Computed values

Calculations on the reaction PH2C(CH3)3(g) → PHC(CH3)3* + H* (dissociative adsorption) at two bonded surface atoms (bare Ge and bare Ge) on otherwise H-covered Ge(110) (1.36 nm² cell) with r2SCAN+rVV10 yield a P-Ge distance at the transition state (a bond that the reaction forms) of 2.36 Å, a H-Ge distance at the transition state (a bond that the reaction forms) of 1.85 Å, a P-H distance at the transition state (a bond that the reaction breaks) of 1.72 Å and a lower bound on the transition state's imaginary frequency of 771 cm-1.